Computed values

HSE06 on r²SCAN geometries predicts that an O atom (bonded to 2 Ga and 2 Zn; 3.39 Å from the defect) at interstitial H (charge -1; as a hydroxyl; nearest metals Ga at 2.4 Å, Zn at 2.5 Å, Zn at 2.6 Å, In at 2.7 Å and In at 2.8 Å) in a-InGaZnO4 (cooling rate 3 K/ps) (remark: such values missed their lab check; a learned potential made the glass; metals trap two of the electrons, and in HSE06 such forms are almost never as stable as charge +1; includes a lasting rearrangement of the glass) has a C_Q(¹⁷O) of 2.64 MHz.